Simulation summary

At the PBE+D3(BJ) level, hexagonal ordered W0.5Mo0.5S2 (P-6m2) shows an elastic constant C33 of 66.27 GPa and an elastic constant C44 of 21.50 GPa.

According to LDA, Ge2Bi2Te5 (R3m) (-1% uniaxial strain along [1-100]) has a volume of 30.1 Å³ per atom.

At the PBEsol level, ZnMnTe2 (R3m) (remark: not the ground state; doubtful: it includes the strain energy of another functional's geometry) shows a formation energy of -0.12 eV per atom.

At the PBE level, tetragonal CaCuO2 (P4/mmm) shows a density of states within about 0.2 eV of the Fermi level of 0.181 states/eV per atom and a mean Fermi velocity of 6.585 10⁵ m/s.

At the AM05 level, rhombohedral ordered Ta0.5Nb0.5Co2 (R-3m) (+3% equibiaxial strain in (0001)) shows a density of states within about 0.4 eV of the Fermi level of 1.532 states/eV per atom, a spin polarisation near the Fermi level of -9.73 % and a largest spin moment on one atom of 0.517 μB.

According to PBE, a sheet of In2SeS has a formation energy of -0.48 eV per atom.

At the LDA level, rhombohedral ordered Mg3As1.5P0.5 (R-3m) shows a volume of 22.8 Å³ per atom.

At the r2SCAN+D3(BJ) level, Sn7ZnO8 (Pmm2) shows a mean electron effective mass of 0.41 electron masses.